{"formula": "LaRu2IrB2", "sg": "Cmmm", "xc": "r2SCAN meta-GGA", "reflectivity (450 nm) [%]": 44, "reflectivity (550 nm) [%]": 45, "reflectivity (633 nm) [%]": 49, "reflectivity (650 nm) [%]": 48}
{"formula": "ZnIn5Ga4", "sg": "C2/m", "xc": "r2SCAN meta-GGA", "reflectivity (450 nm) [%]": 90, "reflectivity (550 nm) [%]": 91, "reflectivity (633 nm) [%]": 90, "reflectivity (650 nm) [%]": 90}
{"formula": "ThRhSiH", "sg": "P4/nmm", "xc": "r2SCAN meta-GGA", "reflectivity (450 nm) [%]": 48, "reflectivity (550 nm) [%]": 47, "reflectivity (633 nm) [%]": 48, "reflectivity (650 nm) [%]": 47}
{"formula": "Sc2FeAgC", "sg": "P4/mmm", "xc": "r2SCAN meta-GGA", "reflectivity (450 nm) [%]": 41, "reflectivity (550 nm) [%]": 44, "reflectivity (633 nm) [%]": 44, "reflectivity (650 nm) [%]": 44}